Computed values

As dangling bond (backed by two Ga) with added Cl near the interface of Al2O3 on As-terminated GaAs(001), 0.7 Å beneath the top (001) surface of GaAs, As-terminated, in contact with Al2O3, interface 1 by DFT (r2SCAN) (remark: one site in one model; shallow levels aren't counted; a lower structure may be missing; the passivant doesn't stay bonded at the defect; the defect moves or rebonds away from this site) -> lowest-energy charge state over the entire GaAs bandgap 0.00 e